ordered Cs<sub>0.5</sub>Li<sub>0.5</sub>S in P3m1; DFT (LDA); m<sub>e</sub>* 0.49 m_0
ZrTiSi2 in Pmm2; MACE-MPA-0 (machine-learned potential); formation energy from the elements -0.55 eV/atom
Au<sub>2</sub>BiAsO<sub>8</sub> in C2, on the lattice of Au2SbAsO8; DFT (PBE); average nearest-neighbor distance 1.892 Å; average Bi-site bond length (4 nearest neighbors) 2.061 Å
ordered Sn<sub>0.5</sub>Ge<sub>0.5</sub> in F-43m, +3% biaxial strain in the (001) plane; SCAN (remark: without LO-TO splitting); maximum zone-center phonon frequency (no LO-TO splitting) 221 cm⁻¹